Computed values

[r2SCAN+rVV10] Ag3HBr4 in No. 4: n(Ag 4d) per atom summed over filled states = 9.9, barycentre of the filled part of the Ag 4d band referenced to the valence band edge E_v = -2.74 eV, n(H 1s) per atom summed over filled states = 0.6, barycentre of the filled part of the H 1s band referenced to the valence band edge E_v = -6.27 eV, n(Br 4p) per atom summed over filled states = 5.5, barycentre of the filled part of the Br 4p band referenced to the valence band edge E_v = -2.83 eV
[r2SCAN+rVV10] C12H5N5O2S6 in No. 2: n(C 2p) per atom summed over filled states = 2.5, barycentre of the filled part of the C 2p band referenced to the valence band edge E_v = -6.38 eV, n(H 1s) per atom summed over filled states = 0.6, barycentre of the filled part of the H 1s band referenced to the valence band edge E_v = -7.77 eV, n(O 2p) per atom summed over filled states = 4.4, barycentre of the filled part of the O 2p band referenced to the valence band edge E_v = -4.87 eV
[r2SCAN+rVV10] Rb2BiPuTe4 in No. 10: n(Pu 5f) per atom summed over filled states = 5.3, barycentre of the filled part of the Pu 5f band referenced to the valence band edge E_v = -0.78 eV, n(Te 5s) per atom summed over filled states = 1.7, barycentre of the filled part of the Te 5s band referenced to the valence band edge E_v = -10.38 eV, n(Te 5p) per atom summed over filled states = 4.7, barycentre of the filled part of the Te 5p band referenced to the valence band edge E_v = -1.91 eV
[r²SCAN] Ag4RhF7 in F-43m: n(Ag 4d) per atom summed over filled states = 9.9, barycentre of the filled part of the Ag 4d band referenced to the valence band edge E_v = -2.07 eV, n(Rh 4d) per atom summed over filled states = 7.0, barycentre of the filled part of the Rh 4d band referenced to the valence band edge E_v = -1.71 eV, n(F 2p) per atom summed over filled states = 5.7, barycentre of the filled part of the F 2p band referenced to the valence band edge E_v = -4.45 eV
[r²SCAN] TeOF2 in No. 4: n(F 2p) per atom summed over filled states = 5.6, barycentre of the filled part of the F 2p band referenced to the valence band edge E_v = -2.67 eV
[r²SCAN] Zr3Ti3Ga2Si in P-62m: n(Zr 4d) per atom summed over filled states = 3.1, DOS-weighted average of E − E_F over occupied Zr 4d states = -1.29 eV, n(Ti 3d) per atom summed over filled states = 2.8, DOS-weighted average of E − E_F over occupied Ti 3d states = -1.13 eV, n(Ga 4s) per atom summed over filled states = 1.2, DOS-weighted average of E − E_F over occupied Ga 4s states = -6.40 eV
[r²SCAN] PdZn15 in No. 187: n(Pd 4d) per atom summed over filled states = 9.6, DOS-weighted average of E − E_F over occupied Pd 4d states = -3.72 eV, n(Zn 3d) per atom summed over filled states = 10, DOS-weighted average of E − E_F over occupied Zn 3d states = -8.10 eV
[r²SCAN] MnPd12Bi3 in No. 123: n(Mn 3d) per atom summed over filled states = 5.4, DOS-weighted average of E − E_F over occupied Mn 3d states = -3.16 eV, n(Pd 4d) per atom summed over filled states = 9.3, DOS-weighted average of E − E_F over occupied Pd 4d states = -2.87 eV, n(Bi 6s) per atom summed over filled states = 1.7, DOS-weighted average of E − E_F over occupied Bi 6s states = -11.48 eV
[r²SCAN] SrNi2Pt in No. 166: n(Ni 3d) per atom summed over filled states = 8.9, DOS-weighted average of E − E_F over occupied Ni 3d states = -1.56 eV, n(Pt 5d) per atom summed over filled states = 9.1, DOS-weighted average of E − E_F over occupied Pt 5d states = -3.63 eV
[r2SCAN+rVV10] SrInSnH in No. 156: n(In 5s) per atom summed over filled states = 1.1, barycentre of the filled part of the In 5s band referenced to the valence band edge E_v = -6.70 eV, n(In 5p) per atom summed over filled states = 2.3, barycentre of the filled part of the In 5p band referenced to the valence band edge E_v = -3.54 eV, n(Sn 5s) per atom summed over filled states = 1.4, barycentre of the filled part of the Sn 5s band referenced to the valence band edge E_v = -7.47 eV
[r²SCAN] CaYIn4O8 in No. 160: n(Y 4d) per atom summed over filled states = 1.1, DOS-weighted average of E − E_F over occupied Y 4d states = -5.88 eV, n(In 5s) per atom summed over filled states = 0.7, DOS-weighted average of E − E_F over occupied In 5s states = -7.05 eV, n(In 5p) per atom summed over filled states = 0.7, DOS-weighted average of E − E_F over occupied In 5p states = -5.80 eV
[r²SCAN] Gd4FeO4Se4 in C2/m: n(Gd 5d) per atom summed over filled states = 1.3, DOS-weighted average of E − E_F over occupied Gd 5d states = -3.50 eV, n(Gd 4f) per atom summed over filled states = 7.1, DOS-weighted average of E − E_F over occupied Gd 4f states = -4.17 eV, n(Fe 3d) per atom summed over filled states = 6.0, DOS-weighted average of E − E_F over occupied Fe 3d states = -4.54 eV
[r²SCAN] BaPtGa4 in No. 51: n(Ga 4p) per atom summed over filled states = 2.2, DOS-weighted average of E − E_F over occupied Ga 4p states = -3.55 eV
[r²SCAN] L10 iron palladium in No. 123: n(Fe 3d) per atom summed over filled states = 6.5, DOS-weighted average of E − E_F over occupied Fe 3d states = -3.19 eV, n(Pd 4d) per atom summed over filled states = 9.3, DOS-weighted average of E − E_F over occupied Pd 4d states = -3.51 eV
[r²SCAN] La2Ag3Zn in No. 25: n(Zn 3d) per atom summed over filled states = 9.9, DOS-weighted average of E − E_F over occupied Zn 3d states = -7.33 eV
[r2SCAN+rVV10] In3ThI7 in No. 8: n(In 5s) per atom summed over filled states = 1.9, barycentre of the filled part of the In 5s band referenced to the valence band edge E_v = -2.92 eV, n(In 5p) per atom summed over filled states = 1.0, n(Th 6d) per atom summed over filled states = 2.3, n(Th 5f) per atom summed over filled states = 0.6, barycentre of the filled part of the Th 5f band referenced to the valence band edge E_v = -1.58 eV
[r²SCAN] Cs3AgTe2O8 in P-3m1: n(Cs 5p) per atom summed over filled states = 5.9, barycentre of the filled part of the Cs 5p band referenced to the valence band edge E_v = -6.31 eV, n(Ag 4d) per atom summed over filled states = 9.9, barycentre of the filled part of the Ag 4d band referenced to the valence band edge E_v = -0.90 eV, n(Te 5s) per atom summed over filled states = 0.7, barycentre of the filled part of the Te 5s band referenced to the valence band edge E_v = -8.51 eV
[r²SCAN] Sr2AgGa3 in No. 25: n(Ag 4d) per atom summed over filled states = 9.8, DOS-weighted average of E − E_F over occupied Ag 4d states = -5.10 eV, n(Ga 4s) per atom summed over filled states = 1.3, DOS-weighted average of E − E_F over occupied Ga 4s states = -6.25 eV, n(Ga 4p) per atom summed over filled states = 2.7, DOS-weighted average of E − E_F over occupied Ga 4p states = -1.97 eV
[r²SCAN] La2Zn2N3 in No. 12: n(La 5d) per atom summed over filled states = 1.6, DOS-weighted average of E − E_F over occupied La 5d states = -2.81 eV, n(La 4f) per atom summed over filled states = 0.2, DOS-weighted average of E − E_F over occupied La 4f states = -1.84 eV, n(Zn 3d) per atom summed over filled states = 9.9, DOS-weighted average of E − E_F over occupied Zn 3d states = -6.97 eV
[r²SCAN] PuZn3As3 in No. 148: n(Pu 6d) per atom summed over filled states = 2.3, n(Pu 5f) per atom summed over filled states = 5.4, barycentre of the filled part of the Pu 5f band referenced to the valence band edge E_v = -1.28 eV, n(Zn 3d) per atom summed over filled states = 10, barycentre of the filled part of the Zn 3d band referenced to the valence band edge E_v = -7.76 eV, n(As 4s) per atom summed over filled states = 1.6
[r2SCAN+rVV10] C5H7N2O3PZn in No. 14: n(O 2p) per atom summed over filled states = 5.1, barycentre of the filled part of the O 2p band referenced to the valence band edge E_v = -3.55 eV, n(N 2p) per atom summed over filled states = 3.9, barycentre of the filled part of the N 2p band referenced to the valence band edge E_v = -5.23 eV, n(H 1s) per atom summed over filled states = 0.7, barycentre of the filled part of the H 1s band referenced to the valence band edge E_v = -6.29 eV
[r²SCAN] monobasic calcium phosphate in No. 2: n(H 1s) per atom summed over filled states = 0.4, barycentre of the filled part of the H 1s band referenced to the valence band edge E_v = -7.34 eV, n(P 3p) per atom summed over filled states = 1.1, barycentre of the filled part of the P 3p band referenced to the valence band edge E_v = -5.01 eV, n(O 2p) per atom summed over filled states = 5.1, barycentre of the filled part of the O 2p band referenced to the valence band edge E_v = -2.73 eV
[r2SCAN+rVV10] Ba6In2NF in No. 225: n(N 2p) per atom summed over filled states = 4.8, DOS-weighted average of E − E_F over occupied N 2p states = -2.02 eV, n(F 2p) per atom summed over filled states = 5.7, DOS-weighted average of E − E_F over occupied F 2p states = -7.09 eV
[r2SCAN+rVV10] Rb3ThPu2Se6 in C2/m: n(Rb 4p) per atom summed over filled states = 6.0, DOS-weighted average of E − E_F over occupied Rb 4p states = -12.61 eV, n(Th 6d) per atom summed over filled states = 2.3, n(Th 5f) per atom summed over filled states = 0.6, DOS-weighted average of E − E_F over occupied Th 5f states = -3.10 eV, n(Pu 6d) per atom summed over filled states = 1.8